[r2SCAN] cubic LiTl2InF6 [Fm-3m]: ε_∞ (isotropic average) = 2.942, directionally averaged long-wavelength refractive index = 1.715, refractive index difference n_e − n_o = 0.000